Q: What does DFT (LDA) give for Ga2Al4N5As [#8]?
A: The density of states within about 0.4 eV of the Fermi energy is 0.048 states/eV per atom.

Task: estimate the BEEF-vdW result for La2CoIr3B4C2 [P-4m2].
Answer: density of states within about 0.4 eV of the Fermi energy 0.585 states/eV per atom

Task: estimate the LAK result for W2TiMoTe8 [#156] (+1.6% uniaxial strain along [1-100]).
Answer: density of states within about 0.4 eV of the Fermi energy 0.212 states/eV per atom

Task: estimate the MS-PBEl result for VSe2 [#164] (no spin).
Answer: density of states within about 0.4 eV of the Fermi energy 0.631 states/eV per atom

Task: estimate the DFT (LDA) result for Ta3NbCo8Ga4 [#221] (no spin).
Answer: density of states within about 0.4 eV of the Fermi energy 1.040 states/eV per atom

Q: What does optB88-vdW give for Cu9In2Ge [P4/mmm]?
A: The density of states within about 0.4 eV of the Fermi energy is 0.304 states/eV per atom.

Q: What does r²SCAN+rVV10 give for ZrSnTe10 [#38] (at 4 GPa)?
A: The density of states within about 0.4 eV of the Fermi energy is 0.342 states/eV per atom.

Task: estimate the DFT-PBEsol result for Pb7In3O2 [#65].
Answer: density of states within about 0.4 eV of the Fermi energy 0.412 states/eV per atom